Calculated properties

With DFT-r2SCAN, we obtain for V8Rh (I4/mmm) a bulk modulus B0 of 205 GPa.
With DFT-HSE06, we obtain for NiScS2 (P3m1, trigonal) a calculated E_gap of 0.73 eV.
With DFT-r2SCAN, we obtain for NaClF5 (Cmcm, orthorhombic) a T_vis of a 10 nm film of 88 %.
With DFT-r2SCAN, we obtain for LuPt2B (P6222, hexagonal) an electric field gradient Vzz at Pt of 16.6 ×10²¹ V/m² and a (Vxx − Vyy)/Vzz at the Pt site of 0.33.
With r²SCAN+rVV10, we obtain for NaHgScBr6 (P-31c, trigonal) a magnitude of the Hg quadrupole coupling constant of 15.2 MHz and a maximum mercury nuclear quadrupole resonance (NQR) frequency of 7.59 MHz.
Calculations on SrMg2Sn4 (C2/c, monoclinic) with DFT-r2SCAN yield a universal anisotropy of 2.3.
Calculations on AgAu7In2Sb2 (C2/m, monoclinic) with DFT-r2SCAN yield an electric field gradient Vzz at Ag of 0.27 ×10²¹ V/m².
Calculations on BaSr2Fe2N4 (Immm) with DFT-r2SCAN yield a ΘCW of -1010 K.
Calculations on a cubic GaAs(100)/tetragonal Ga2AsP(001) [zincblende (100)] stack, lattice match 4 with r²SCAN+rVV10 yield an ideal work of separation of 2.35 J m⁻² and a dipole at the interface of -0.01 eV.
With DFT-r2SCAN, we obtain for MgMnPt4Al2 (R-3m, rhombohedral) an electric field gradient Vzz at Mn of -0.07 ×10²¹ V/m².
With r²SCAN + spin-orbit coupling, we obtain for Cu2FeInS4 (I-42m) a copper orbital moment m_orb for the [0 1 0.41] spin direction of 0.004 μB, an iron orbital moment m_orb for the [0 1 0.41] spin direction of 0.041 μB and an orbital moment of Fe for a-axis magnetisation of 0.040 μB.
Calculations on a GaTe/PbI2 heterobilayer with r²SCAN+rVV10 with HSE06 band edges yield a conduction band offset Ec(GaTe) − Ec(PbI2) of 0.802 eV.
Calculations on Mg2InNpO6 (R3, rhombohedral) with DFT-r2SCAN yield a calculated band gap in the presence of spin-orbit coupling of 0.81 eV.
Calculations on IrPd3Sn4 (Pm, monoclinic) with DFT-r2SCAN yield an electric field gradient Vzz at Ir of -6.79 ×10²¹ V/m², a (Vxx − Vyy)/Vzz at the Ir site of 0.90, a magnitude of the Ir quadrupole coupling constant of 134 MHz and a maximum iridium nuclear quadrupole resonance (NQR) frequency of 75.4 MHz.
Calculations on TlRaIO6 (P312, trigonal) with DFT-r2SCAN yield a root-mean-square displacement of oxygen along the c axis at 298 K of 0.131 Å and an rms displacement of O perpendicular to c at 298 K of 0.122 Å.
With DFT-r2SCAN, we obtain for CoZn3 (I4/mmm) (remark: With all its spins parallel, the crystal lies 2.2 meV per spin above this order in r2SCAN, which is far less than in the model. So its spins don't follow the model, and none of these values can be relied on) an AFM ordering temperature (TN) of 551 K, a ΘCW of -117 K and a fastest spin-wave speed of 160 km/s.
With DFT-r2SCAN, we obtain for Mo2Rh2Pt (C2/c) an electric field gradient Vzz at Pt of 5.10 ×10²¹ V/m² and a (Vxx − Vyy)/Vzz at the Pt site of 0.80.
With DFT-r2SCAN, we obtain for Sr2CoO2Br2 (I4/mmm) a magnon velocity (minimum) of 0.31 km/s.
With DFT-r2SCAN, we obtain for MoIrPt2 (Pmm2, orthorhombic) a magnitude of the Ir quadrupole coupling constant of 64.3 MHz and a maximum iridium nuclear quadrupole resonance (NQR) frequency of 32.2 MHz.
With r²SCAN + spin-orbit coupling, we obtain for MnRuGe (P-62m) an orbital magnetic moment of manganese with spins along c of 0.022 μB, an orbital magnetic moment of ruthenium with spins along c of 0.009 μB, an orbital moment of Mn for a-axis magnetisation of 0.024 μB and an orbital moment of Ru for a-axis magnetisation of 0.007 μB.
With DFT-r2SCAN, we obtain for AcPaPt2Ge2 (P-3m1) an electric field gradient Vzz at Pt of 38.1 ×10²¹ V/m², a (Vxx − Vyy)/Vzz at the Pt site of 0.00 and an electric field gradient Vzz at Ge of 0.18 ×10²¹ V/m².
With DFT-r2SCAN, we obtain for Au-197 Moessbauer spectrometry of BaSrAuGe2Si (Fmmm, orthorhombic) a ΔEQ(Au) of 3.86 mm/s, an electric field gradient Vzz at Au of 36.1 ×10²¹ V/m² and a (Vxx − Vyy)/Vzz at the Au site of 0.22.
With DFT-HSE06, we obtain for a native indium interstitial (In_i) in orthorhombic AgInS2 (remark: further charges may be stable) a trap level Et − Ev (3+/+) of 1.02 eV and a trap depth Ec − Et (3+/+) of 0.58 eV.
Calculations on a native cadmium interstitial (Cd_i) in Cd2ZnS3 (Imm2, orthorhombic) (under the most favorable growth conditions for the defect) with r²SCAN with HSE06 band edges (remark: further charges may be stable) yield a formation energy (EF = Eg/2) of 0.91 eV.